Calculated properties

| formula | symmetry | case | functional | remark | surface formation energy [J/m2] |
|---|---|---|---|---|---|
| (100) YSc<sub>2</sub>InN<sub>4</sub> surface | I-4m2 | film thickness 11.6 Å | DFT (PBE) | doubtful: it includes the strain energy of another functional's geometry | 0.94 |
| (110) CoNiAl<sub>2</sub> surface | P4/mmm | film thickness 8.2 Å | DFT (LDA) | doubtful: it includes the strain energy of another functional's geometry | 2.12 |
| (11-20) CaCd<sub>2</sub>P<sub>2</sub> surface | P-3m1 | film thickness 8.5 Å | SevenNet-l3i5 (machine-learned potential) | - | 0.61 |
| PdPtTe2 | P-3m1 | (11-20) surface, 4.2 Å film | DFT (PBE) | doubtful: it includes the strain energy of another functional's geometry | 0.48 |
| (001) orthorhombic PdSi surface | - | film thickness 15.2 Å | DFT (PBE) | doubtful: it includes the strain energy of another functional's geometry | 1.52 |
| AuGa | Pnma | (001) surface, 9.5 Å film | DFT (PBEsol) | - | 1.11 |
| MnFePtNi | R3m | (11-20) surface, 6.7 Å film | DFT (PBEsol) | not the ground state | 2.28 |
| (11-20) Al<sub>3</sub>As<sub>2</sub>Sb surface | P3m1 | film thickness 4.1 Å | PET-OMat-S (machine-learned potential) | - | 0.49 |